Calculated properties

ionizing collision of an electron with a free Ge(O)H2 molecule producing Ge(O)H + H⁺ + 2e by CCSD(T)//ωB97X-D3(BJ) (remark: not checked against measurements) -> thermochemical threshold energy at 0 K 16.59 eV
electron-impact fragmentation of TaF4(NH2) gas into the cation TaF3(NH2)⁺ and the atomic anion F⁻ by r²SCAN-D4//ωB97X-D3(BJ) (remark: not checked against measurements) -> thermochemical threshold energy at 0 K 9.73 eV
gas-phase dissociative electron attachment e⁻ + MoCl3(OMe) → MoCl3 + OCH3⁻ by r²SCAN-D4//ωB97X-D3(BJ) (remark: not checked against measurements) -> thermochemical threshold energy at 0 K 1.93 eV
dissociative electron attachment to gas-phase Fe(CO)3 producing Fe(CO)2⁻ and CO by CCSD(T)//ωB97X-D3(BJ) (remark: not checked against measurements; spin-contaminated; a ground state's spin is unsure) -> thermochemical threshold energy at 0 K 0.52 eV